r2SCAN run on BiRuO₃ [R3c, No. 161], +2.4% strain along [0001], no Poisson relaxation finished: density of states within about 0.2 eV of the Fermi level = 0.657 states/eV per atom, energy relative to the unstrained cell = 1.731 meV/atom, uniaxial stress, positive in tension = 2.316 GPa
PBE+D3(BJ) run on K₃TeF [Pm3̄m, No. 221], (001) plane strained biaxially by -1.2% finished: volume = 28.1 Å³ per atom
PBE+D3(BJ) run on BiTeCl [P63mc], +3% biaxial strain in the (0001) plane finished: lattice constant a = 4.371 Å, lattice constant c = 11.98 Å, density = 6.233 g/cm³, mean distance to the nearest neighbour = 3.008 Å, shortest distance from Cl to its first shell of neighbours = 2.990 Å, longest distance from Cl to its first shell of neighbours = 2.990 Å [lab value: unstrained BiTeCl (P63mc): a = 4.241 Å]
PBEsol run on NiAgAl2 [R3m], -1.5% biaxial strain in the (0001) plane (remark: doubtful) finished: energy relative to the unstrained cell = 4.721 meV/atom
PW91 run on L10 PdZn, +2% [100] uniaxial strain finished: lowest optical phonon at the zone centre (negative if imaginary) = 148.5 cm⁻¹
optB88-vdW run on Sn₂CGe [P4̄m2, No. 115] finished: density of states within about 0.2 eV of the Fermi level = 0.084 states/eV per atom, shear modulus (Hill average) = 37.98 GPa, Young's modulus (Hill average) = 94.73 GPa, elastic constant C11 = 115.6 GPa, elastic constant C12 = 34.40 GPa, elastic constant C13 = 42.24 GPa
MACE-MPA-0 (machine-learned potential) run on Bh-ordered CoPt finished: elastic constant C44 = 77.92 GPa, Poisson's ratio (Hill average) = 0.321, longitudinal speed of sound in a polycrystal = 4.812 km/s, transverse speed of sound in a polycrystal = 2.470 km/s, elastic Debye temperature = 344.1 K
LDA run on InAgO [Cmme] (remark: doubtful: it includes the strain energy of another functional's geometry) finished: energy of formation = -0.42 eV per atom